First-principles data

[DFT (r2SCAN)] AlNiFe2 [#71]: bulk resistivity times mean free path along the axis where the product is largest = 12.8 ×10⁻¹⁶ Ω m², current spin polarization = 54 %
[DFT (r2SCAN)] Al11Y3 [#71]: mean atoms-in-molecules (AIM) charge on Y = 1.50 e, mean atoms-in-molecules (AIM) charge on Al = -0.41 e
[r2SCAN+U] CrSnO4B [#62]: volume per atom = 12.0 Å^3/atom
[DFT (r2SCAN)] AgIn6Sn [P-1] (remark: metallic, and in good metals electrons carry most of the heat): bulk/shear modulus ratio = 5.48, longitudinal sound velocity = 2.71 km s⁻¹, transverse elastic wave velocity vt = 1.04 km s⁻¹, mean sound velocity vm = 1.18 km s⁻¹, Debye characteristic temperature = 116 K, minimum lattice thermal conductivity = 0.29 W m-1 K-1
[r2SCAN+rVV10] C22H30N2O12 [#2]: 44 component of the elastic stiffness tensor in Voigt notation = 12.7 GPa, 55 component of the elastic stiffness tensor in Voigt notation = 15.2 GPa, 66 component of the elastic stiffness tensor in Voigt notation = 8.4 GPa, 14 component of the elastic stiffness tensor in Voigt notation = -2.5 GPa, 15 component of the elastic stiffness tensor in Voigt notation = -4.3 GPa, 16 component of the elastic stiffness tensor in Voigt notation = 2.9 GPa
[DFT (r2SCAN)] Na2VO6P [#14]: conduction-band effective mass = 35.00 m_e
[r2SCAN+rVV10] HfP2S8 [P-4n2]: bulk/shear modulus ratio = 2.52, longitudinal sound velocity = 3.05 km s⁻¹, transverse elastic wave velocity vt = 1.55 km s⁻¹, mean sound velocity vm = 1.74 km s⁻¹, Debye characteristic temperature = 177 K, minimum lattice thermal conductivity = 0.40 W m-1 K-1
[DFT (r2SCAN)] CdBe2BaH8 [#164]: ab-plane hole mass = 6.2 m_e, hole mass parallel to the c-axis = 0.96 m_e
[DFT (r2SCAN)] PtCa3Ba [#221]: mean atoms-in-molecules (AIM) charge on Ba = 0.62 e, mean atoms-in-molecules (AIM) charge on Ca = 1.07 e, mean atoms-in-molecules (AIM) charge on Pt = -3.79 e
[r2SCAN+rVV10] CaLi2GeBr6 [#15]: ΔE(VB1–VB2) = 0.04 eV
[r2SCAN+rVV10] Tl2O [#166]: ΔE(VB1–VB2) = 0.75 eV
[r2SCAN+rVV10] Co2Ba4S4I5 [#87]: conduction-band effective mass = 12.00 m_e
[DFT (r2SCAN)] IrZnCa2O6 [#12]: energy above the hull (EAH) = 14 meV per atom, cohesive energy Ec = 4.97 eV/atom, theoretical density = 6.19 g cm⁻³, DFT+SOC formation energy = -1.998 eV/atom
[r2SCAN+rVV10] KSbCl6 [C2/c]: K 3p orbital occupancy per atom = 6.0, mean energy of the filled potassium 3p states measured from the valence band edge = -11.07 eV, Sb 5s orbital occupancy per atom = 1.3, mean energy of the filled antimony 5s states measured from the valence band edge = -9.91 eV, Sb 5p orbital occupancy per atom = 2.2, Cl 3p orbital occupancy per atom = 5.4
[DFT (r2SCAN)] Y4Cu5Zn3 [Pm]: average volume of yttrium atoms by Bader partitioning = 16.1 Å^3, average volume of copper atoms by Bader partitioning = 19.5 Å^3, average volume of zinc atoms by Bader partitioning = 19.2 Å^3
[r2SCAN+rVV10] Y4SbSe3 [#139], 121Sb Mössbauer spectroscopy: isomer shift (IS) at the Sb site relative to InSb = 1.77 mm/s, quadrupole coupling eQV_zz at the Sb site = -0.65 mm/s, Vzz at the Sb nucleus = 1.47 ×10²¹ V/m², asymmetry parameter η of the Sb EFG tensor = 0.00